{"formula": "InGaZnO4", "sg": "P2/m", "case": "N on O's site next to N on O's site, Ga and Zn ordered in rows, charge +3, C1 symmetry", "xc": "PBEsol at r²SCAN's lattice", "remark": "further local modes may be missing", "length of the defect's N-N bond [Å]": 1.181}
{"formula": "GaN (gallium nitride)", "case": "N_i–Fe_Ga, charge -1, Cs symmetry", "xc": "HSE06 at r²SCAN's lattice", "length of the defect's N-N bond [Å]": 1.383}
{"formula": "alpha-Al2O3", "sg": "R-3c", "case": "N on O's site next to N on O's site, charge +2, C1 symmetry", "xc": "HSE06 at r²SCAN's lattice", "length of the defect's N-N bond [Å]": 1.279}
{"formula": "amorphous Si3N4 with 4.3 NH2 and 4.3 NH per nm²", "case": "N atom (bonded to N of the surface) of reacted NF3 (split into N2 (with N from the slab, with no bond to the surface), 2 × F (on Si) and HF (with H from the slab, with no bond to the surface)), coverage 0.86 per nm²", "xc": "r²SCAN+rVV10", "remark": "one small patch, and a learned potential made the glass; the surface is metastable, as it has a lower form; other products may be lower", "N–N_surf bond length [Å]": 1.09, "height z (z = 0 at the top heavy atom of the adsorbate-free surface) [Å]": 0.8}